Simulation summary

| crystal | symmetry | case | method | hydrostatic strain-induced shift in formation energy for charge state q = 0 at ΔV/V = -1.5% [meV] | hydrostatic strain-induced shift in formation energy for charge state q = 0 at ΔV/V = +1.5% [meV] | change in defect formation energy at -2% biaxial strain in the (001) plane, most favorable orientation, charge state 0 [meV] | ΔE_form (-1% strain, uniaxial stress ∥ [110], q = 0, most stable orientation) [meV] |
|---|---|---|---|---|---|---|---|
| diamond cubic Si | Fd-3m | Sb on Si's site next to interstitial Cl, in its lowest form at each charge | DFT-HSE06 | 268 | -264 | 389 | 32 |